First-principles data

| compound | space group | case | functional | result |
|---|---|---|---|---|
| D022-TiGa₃ | #139 | - | WC | density of states within about 0.2 eV of the Fermi level 0.360 states/eV per atom; mean Fermi velocity 5.531 10⁵ m/s |
| α-CO | - | at a pressure of 1 GPa | PET-OMat-S+D3(BJ) (machine-learned potential) | lowest optical phonon at the zone centre (negative if imaginary) 103.3 cm⁻¹ |